monoclinic ordered Sb2Se1.25S1.75 in Pm was studied in LDA (remark: doubtful: it includes the strain energy of another functional's geometry), where its mixing energy relative to Sb2Se3 and Sb2S3 in the Pnma structure equals 3.520 meV atom⁻¹.